Q: What does PBEsol on HSE06 geometries give for an Ag_Mg center in magnesium oxide (charge +1, spin 1, about Oh symmetry, nucleus: Ag with 6 O at 2.15 Å, part of the defect and with the most spin) (remark: transition-metal guests' couplings missed their lab check; the orbital term is left out, and may be large)?
A: The ¹⁰⁷Ag dipolar hyperfine coupling T (A∥ = a_iso + 2T) is 0.00 MHz.